Within HSE12s, orthorhombic Cr2KF7 (Cmmm) (at the lattice parameters of KTi2F7) is found to have a largest spin moment on one atom of 2.584 μB.
trigonal CrMgRbCl6 (P312) was studied in M08-HX, where its largest spin moment on one atom equals 3.075 μB.
triclinic FeTeCl7 (P1) was studied in rev-vdW-DF2, where its largest spin moment on one atom equals 3.682 μB.
CrPd2O6 (C2/m) (spins alternating (001) planes) was studied in r2SCAN+rVV10, where its largest spin moment on one atom equals 2.213 μB and its energy relative to the ferromagnetic start equals -7.11 meV per Cr atom.
Within hybrid DFT (HSE06), orthorhombic CdPrTlSe3 (Cmcm) is found to have a largest spin moment on one atom of 2.000 μB.
MoCo2Al (Fm-3m) (spins up-down-up-down) was studied in DFT (PBEsol), where its largest spin moment on one atom equals 0.881 μB and its energy relative to the parallel start equals 34.25 meV per Co atom.
tetragonal MoPbF6 (I4/m) was studied in LAK, where its largest spin moment on one atom equals 1.707 μB.
Within hybrid DFT (HSE06), trigonal Ho2CN2O2 (P-3m1) is found to have a largest spin moment on one atom of 3.947 μB.
monoclinic MnFeO3 (P21/m) (under 4 GPa) was studied in MGGAC, where its largest spin moment on one atom equals 3.826 μB.
Within DFT (PBEsol), tetragonal CoFe3Mn (I4mm) (at the lattice parameters of MnFe3Pt) is found to have a largest spin moment on one atom of 2.682 μB.
Within LDA (VWN), rhombohedral TmCsS2 (R-3m) (+1% equibiaxial strain in (0001)) is found to have a largest spin moment on one atom of 1.625 μB.
Within MS1, rhombohedral Cu3CaSiGe3O12 (R-3) is found to have a largest spin moment on one atom of 0.691 μB.